crystal & symmetry & system & method & lattice constant a [Å] & lattice constant c [Å] & mean distance from the doped site to its 4 nearest neighbours [Å] & change in volume per atom [%] \\
\hline
YAuO2 & P63/mmc & H substituting for O, under -1.5% of biaxial strain in the (0001) plane, 1 in 16 & PBE & 3.528 & 12.08 & 2.161 & -1.310 \\